{"formula": "Ba2Sr3Ta4O15", "sg": "P3m1", "xc": "SevenNet-l3i5 (machine-learned potential)", "remark": "doubtful: the cell and its end members may not have kept one structure", "mixing energy relative to Ba5Ta4O15 and Sr5Ta4O15 in the P-3m1 structure [meV/atom]": 4.394}
{"formula": "BaSr4Ta4O15", "sg": "P3m1", "xc": "SevenNet-l3i5 (machine-learned potential)", "remark": "doubtful: the cell and its end members may not have kept one structure", "mixing energy relative to Ba5Ta4O15 and Sr5Ta4O15 in the P-3m1 structure [meV/atom]": -2.607}